First-principles data

TiSiN2O (Cc) by MACE-MPA-0+D3(BJ) (machine-learned potential) (remark: doubtful: it relaxed to a cell whose proportions differ from the given one's by over 8%) => volume 13.4 Å³/atom
NbTaV2S8 (Immm) by DFT (PBEsol) => mean distance from Ta to its 6 nearest neighbours 2.429 Å